{"compound": "Rb2PbUS4", "space_group": "P2/m", "method": "r2SCAN+rVV10", "sizes of spin moments (with spin-orbit coupling, U) [μB]": 1.81}
{"compound": "IrOF2", "space_group": "Pca2_1", "method": "r2SCAN+rVV10", "sizes of spin moments (with spin-orbit coupling, Ir) [μB]": 0.26, "sizes of spin moments (with spin-orbit coupling, O) [μB]": 0.15, "net spin moment (with spin-orbit coupling) [μB per formula unit]": 0.63}